Computed values

Task: estimate the r2SCAN result for CGe$_3$Si$_2$Sn$_2$ (space group No. 38) (remark: doubtful: the cell and its end members may not have kept one structure).
Answer: energy of mixing ΔE$_{mix}$ (reference states: Si$_4$CGe$_3$ and Sn$_4$CGe$_3$, both in space group Amm2) -1.817 meV per atom